[HSE06 on r²SCAN geometries] am-InGaZnO4, O atom (bonded to 1 In, 1 Ga and 2 Zn; 3.41 Å from the defect) at an O vacancy holding one H (charge +1; as H on metal; the missing O was bonded to 1 In, 1 Ga and 1 Zn; nearest metals Ga at 1.7 Å, Zn at 2.1 Å, In at 2.3 Å, Zn at 2.8 Å and Zn at 3.0 Å) (remark: such values missed their lab check; a learned potential made the glass): quadrupole coupling C_Q of ¹⁷O = 2.83 MHz
[ωB97M-V//ωB97X-D3(BJ)] SiHFBr + Cl channel of gas-phase SiHFClBr dissociation (remark: not checked against measurements): bond dissociation energy at 0 K = 4.88 eV
[r²SCAN+rVV10] pristine (100) surface of TiN, reaction [C5HF6O2]* + MoCl5 → Cl* + [C5HF6O2]MoCl4* at a full inhibitor layer of hexafluoroacetylacetone (enol) (bound by Hhfac → C5HO2F6* + ½ H2; 2.8 per nm²), 1.78 nm² supercell (remark: not checked against measurements; from a constrained structure, not a true saddle; the adsorbed precursor is ionized, so this holds only at about one per cell): activation barrier (from the adsorbed state) = 3.14 eV
[r²SCAN with HSE06 band edges] zinc-blende SiC, point defect Mo(i) (remark: a lower state may be missing; less sure for a partly filled d or f shell): transition level above valence band (+2/+1) = 1.02 eV, transition level below conduction band (+2/+1) = 1.20 eV, transition level above valence band (+1/0) = 1.72 eV, transition level below conduction band (+1/0) = 0.51 eV